{"compound": "Ni₂Pt₃Co₂Mn", "space_group": "P4mm, no. 99", "method": "RPBE", "remark": "doubtful", "V/N [Å3/atom]": 14}
{"compound": "YSe", "space_group": "Fm-3m", "system": "on the lattice of YS", "method": "DFT (PBEsol)", "nearest-neighbor distance averaged over all atoms [angstrom]": 2.727, "Se-site bond length averaged over the 6 nearest neighbours [angstrom]": 2.727}
{"compound": "Ni₂PdGeSi₂", "space_group": "P4mm, no. 99", "system": "4 GPa", "method": "r2SCAN meta-GGA", "V/N [Å3/atom]": 13}
{"compound": "Ge7Si3", "space_group": "R3m", "method": "GFN1-xTB (tight binding)", "compression modulus [GPa]": 73}
{"compound": "HfWSe₄", "space_group": "P3m1, no. 156", "method": "rev-vdW-DF2", "V/N [Å3/atom]": 23}
{"compound": "HfFeGe", "space_group": "P-62m", "method": "DFT (PBEsol)", "N(E) within ~0.2 eV of E_F [states/eV per atom]": 0.569}
{"compound": "NiNa₂KO₃", "space_group": "Cmcm, no. 63", "method": "PBE+U", "a [angstrom]": 10.31, "unit-cell edge length b [angstrom]": 6.506, "lattice constant c [angstrom]": 6.221}
{"compound": "GeSi₂N₄", "space_group": "I4̄2d, no. 122", "method": "DFT (PBE)", "V/N [Å3/atom]": 10}
{"compound": "WTaN₂", "space_group": "Imm2, no. 44", "system": "[100], [001] shear strain component = +6.75%", "method": "MACE-MPA-0 (machine-learned potential)", "energy relative to the unstrained structure [meV per atom]": 21.32, "shear stress [GPa]": 10.14}
{"compound": "Co2PtPd2Ni3", "space_group": "Pmm2", "method": "DFT (PBE)", "N(E) within ~0.2 eV of E_F [states/eV per atom]": 1.418, "spin polarization ratio near the Fermi energy [%]": -77.02, "largest atomic spin magnetic moment [Bohr magnetons]": 1.913}
{"compound": "TaNb₂VO₈", "space_group": "Cmm2, no. 35", "system": "-1% equibiaxial strain in (001)", "method": "DFT (PBEsol)", "N(E) within ~0.4 eV of E_F [states/eV per atom]": 0.486, "spin polarization ratio near the Fermi energy [%]": 29.17, "largest atomic spin magnetic moment [Bohr magnetons]": 1.957, "energy relative to the unstrained structure [meV per atom]": 2.635, "average in-plane stress (σ_xx + σ_yy)/2 (tensile > 0) [GPa]": -3.385}
{"compound": "Al₂Y₂ScN₅", "space_group": "R3m, no. 160", "method": "MS2", "V/N [Å3/atom]": 14}